Computed values

Cu4V in I4/m, ISPIN = 1 by r2SCAN => E_form 0.14 eV atom⁻¹
Cd4Cs5As2Te2I3 in P4/mmm by r²SCAN+rVV10 => magnetization M 0.00 μB/atom
TaHf4N4 in I4/m, neutral N-site vacancy (V_N) by r2SCAN => vacancy-induced Δμ_tot 0.00 μB
NiMgF6 in R-3 by r2SCAN => electronic part of the relative permittivity at the r²SCAN level 3.03
Co3Fe2Si in P-3m1 by r2SCAN => E_form -0.34 eV atom⁻¹
Ni16Y2Ca8GeSi3 in P2_1/c by r2SCAN => bulk modulus B 105 GPa
Na5Li(O2)(SO4)2 in I4mm by r2SCAN => magnetization M 0.00 μB/atom
MoSbAs22Te12Se24 in Pm by r²SCAN+rVV10 => magnetization M 0.00 μB/atom
vanadium(II) phosphate in Cmce by r²SCAN+U => E_form -2.44 eV atom⁻¹
Bi10Se3 in R-3m by r²SCAN+D4 => bulk modulus B 31 GPa
Cu12Ni4Tb7CsSi14Sb2 in P4/mmm by r2SCAN => G 57 GPa, elastic modulus (E) 141 GPa
GaAu2Sc(010) surface in Cmcm, slab: large by learned potential, on a structure that it relaxed and DFT didn't => ΔE_H* (MLFF energy and relaxation, not DFT-relaxed) -0.25 eV, ΔE_S* (MLFF energy and relaxation, not DFT-relaxed) -1.35 eV, E_ads(H) − E_ads(S) from an MLIP (MLIP-relaxed structure, no DFT relaxation) 1.11 eV
PdCd7Hg8O16 in P2_1/m, ISPIN = 1 by HSE06 => theoretical density 8.71 g cm⁻³
Ti3SeS in P4/nmm by r²SCAN+D4 => magnetization M 0.00 μB/atom
CoZr2Sc in Pnma by r2SCAN => E_form -0.11 eV atom⁻¹
MgCaPCl(10-10) surface in P6_3mc by r2SCAN => γ_surf 0.57 J m-2
Sc7GaAs8O32(112) surface in I-42m by r2SCAN => γ_surf 0.92 J m-2
TiCoBi in F-43m by r2SCAN => theoretical density 9.78 g cm⁻³, energy of cohesion 4.17 eV atom⁻¹
In2C3N6 in P312 by r2SCAN => theoretical density 3.76 g cm⁻³, decomposition energy (negative if stable) 23 meV atom⁻¹, energy of cohesion 5.15 eV atom⁻¹
Zn2La6O6Te2Se3(001) surface in Imm2 by r2SCAN => γ_surf 0.73 J m-2
LuPt2In in P63/mmc, compare: mixture by PBEsol => volume calculated with the PBEsol functional 19.21 Å³ per atom, formation energy calculated with the PBEsol functional -0.938 eV atom⁻¹
Bi12Se19 in P21/m, (001) surface by r²SCAN+rVV10 => γ_surf 0.10 J m-2
Ti3Sc4N5 in P6_3/mmc by r2SCAN => G 124 GPa, elastic modulus (E) 305 GPa
K2CuAlAs2 in Ibam by r²SCAN+rVV10 => E_form -0.54 eV atom⁻¹